Computed values

With DFT-PBEsol, we obtain for an isolated Co adatom on Ru(0001) covered with 0.25 ML of S (remark: the same calculation in r2SCAN+rVV10 missed its lab check on metal adatoms; the added element's arrangement is assumed) an adsorption energy referenced to the isolated gas-phase atom (negative if bound) of -4.616 eV.
With rev-vdW-DF2, we obtain for substitutional V at the W site in freestanding monolayer 2H-WSe2 under 2% biaxial tensile strain (remark: a lower bound, as the guest's own compounds aren't counted; not checked against measurements) a neutral defect formation energy (W-rich, V from bcc V) of -0.20 eV and a neutral defect formation energy (Se-rich, V from bcc V) of -1.65 eV.
With DD-PBE0, we obtain for (O2)_i in amorphous In–Ga–Zn–O (In:Ga:Zn = 2:1:1) (at a site next to a void, relaxing in charge state 0 to triplet O2 with one O–In bond of 2.43 Å and the other O not bonded to any metal) (remark: a learned potential made the glass; not checked against measurements, and a related check on crystals missed; one site in one model) an E_c − ε(0/−2) of 0.91 eV, an E_c − ε(0/−1) of 1.21 eV and an E_c − ε(−1/−2) of 0.61 eV.
Calculations on the aqueous equilibrium [Cu(H2O)4]⁺ + SO3²⁻ ⇌ [Cu(SO3)(H2O)]⁻ + 3 H2O (ligand, in any protonation state: sulfite) with LC-ωPBE-D3(BJ)/SMD//B3LYP-D4 with no outer waters (remark: the same calculation in ωB97M-V/SMD missed its lab check; the method's mean absolute error on like measurements is 8.8 log units) yield a log K for binding at 25 °C of 17.0.